{"formula": "Hg2Zn2Se3Te", "sg": "Pm, No. 6", "case": "with the lattice vectors of Cd2Zn2Se3Te", "xc": "DFT (PBEsol)", "frequency of the lowest Γ-point optical mode (negative values denote imaginary frequencies) [cm⁻¹]": 15.44}
{"formula": "Cu2ZrAs2", "sg": "P-3m1, No. 164", "xc": "HSE12s", "frequency of the lowest Γ-point optical mode (negative values denote imaginary frequencies) [cm⁻¹]": 88.22}
{"formula": "VS", "sg": "Pnma, No. 62", "case": "-1% (001) biaxial strain", "xc": "r2SCAN meta-GGA", "frequency of the lowest Γ-point optical mode (negative values denote imaginary frequencies) [cm⁻¹]": 135.5}
{"formula": "SO3", "sg": "P21/c, No. 14", "case": "+2.25% (001) biaxial strain", "xc": "rVV10", "frequency of the lowest Γ-point optical mode (negative values denote imaginary frequencies) [cm⁻¹]": 43.98}
{"formula": "WTiMo2C4", "sg": "Pmm2, No. 25", "xc": "DFT (PBEsol)", "frequency of the lowest Γ-point optical mode (negative values denote imaginary frequencies) [cm⁻¹]": 131.5}
{"formula": "La3AlS", "sg": "Pm-3m, No. 221", "case": "with the lattice vectors of La3ScS", "xc": "PET-OMat-S (machine-learned potential)", "frequency of the lowest Γ-point optical mode (negative values denote imaginary frequencies) [cm⁻¹]": 33.49}
{"formula": "GaAl3N4", "sg": "P-43m, No. 215", "case": "+1.5% (001) biaxial strain", "xc": "DFT (PBEsol)", "frequency of the lowest Γ-point optical mode (negative values denote imaginary frequencies) [cm⁻¹]": 239.4, "Tr(κL)/3 at 300 K [W/m-K]": 108.6, "lattice contribution to the thermal conductivity normal to the c axis at 300 K [W/m-K]": 109.1, "κph ∥ c at 300 K [W/m-K]": 107.6, "mean phonon thermal conductivity κph at 300 K, excluding phonon-isotope scattering [W/m-K]": 113.4}
{"formula": "AgMg2AlTe4", "sg": "I-42m, No. 121", "case": "P = 1.5 GPa", "xc": "r2SCAN meta-GGA", "frequency of the lowest Γ-point optical mode (negative values denote imaginary frequencies) [cm⁻¹]": 36.62, "average ε∞": 6.073, "long-wavelength refractive index n∞ averaged over polarisation directions": 2.464}